Within DFT-r2SCAN, Sc on Ti's site in TiSi2 [Cmcm] is found to have a q<sub>Bader</sub>(Sc) of 1.36 e, a magnetic moment on the Sc atom of 0 μB, a relaxation volume ΔV<sub>rel</sub> of 6.2 Å^3, a shortest Sc-Si interatomic distance of 2.62 Å and a shortest Sc-Ti interatomic distance of 3.29 Å.
Within DFT-r2SCAN, a Sc-for-Hf substitution complexed with a Sc-for-Hf substitution in HfZrO<sub>4</sub> [Pc, no. 7] (polar orthorhombic phase, Hf and Zr in alternate (001) planes, charge 0, atom: Sc with 7 O at 2.02 to 2.26 Å, part of the defect) is found to have a ground-state partial charge on scandium from Bader analysis of 2.08 e.